formula & symmetry & system & theory & remark & formation energy E$_{f}$ [eV] \\
\hline
AgAl$_{4}$Cu$_{3}$Ti$_{4}$ & Amm2, orthorhombic & neutral Al-site vacancy (next to 1 Ag, 2 Al, 3 Cu and 6 Ti), vs. pure elements, 36 atoms/cell & HSE06 & doubtful: it includes the strain energy of another functional's geometry & 2.51 \\
ZnTiO$_{3}$ (zinc metatitanate) & P-1, triclinic & neutral Zn-site vacancy, vs. pure elements, 30 atoms/cell & SevenNet-0 (machine-learned potential) & - & 4.77 \\
Al$_{4}$O$_{7}$V & Cmcm, orthorhombic & neutral O-site vacancy (site 3 of 3), vs. pure elements, 24 atoms/cell & GGA-PBEsol & - & 5.84 \\
YSc2GaN & P4/mmm & neutral B interstitial, 30-atom cell, from the pure elements & r²SCAN & - & 0.13 \\
Fe$_{15}$Ni & Pm-3m, cubic & neutral Fe-site vacancy (site 1 of 4), 32-atom supercell, Ni-rich conditions & r²SCAN & - & 2.19 \\
Al$_{3}$As$_{4}$Ga & P3m1, trigonal & neutral Ga on the As site (site 4 of 4), vs. pure elements, 32 atoms/cell & vdW-DF-C09 & doubtful: it includes the strain energy of another functional's geometry & 2.73 \\
CaCu6Sb4 & P3 & neutral Cu vacancy (10-fold site), 33-atom cell, from the pure elements & HSE06 & doubtful: it includes the strain energy of another functional's geometry & 0.34 \\
SnSi2 & P2/m & neutral Sn interstitial, 24-atom cell, Si-rich & PET-MAD-S 1.6 (machine-learned potential) & - & 2.86 \\
Cd$_{2}$HgS$_{2}$Se & I-4m2, tetragonal & neutral Hg on the Cd site, vs. pure elements, 30 atoms/cell & GGA-PBEsol & - & 0.77 \\
BiNiSe & P2$_{1}$3, cubic & neutral Bi on the Ni site, vs. pure elements, 24 atoms/cell & GGA-PBEsol & - & 2.33 \\
Al$_{8}$Cu$_{4}$Yb & Immm, orthorhombic & neutral Al-site vacancy (14-fold site), vs. pure elements, 26 atoms/cell & r²SCAN & - & 1.16 \\
Au$_{4}$Ca$_{3}$La & Im-3m, cubic & neutral La on the Au site, vs. pure elements, 32 atoms/cell & r²SCAN & - & 2.57 \\